Calculated properties

triclinic KRbI2BrCl in P1 by DFT-HSE06 -> calculated Eg 2.98 eV
hexagonal NaTlTe2 in P-6m2 by DFT-r2SCAN -> calculated Eg 0.00 eV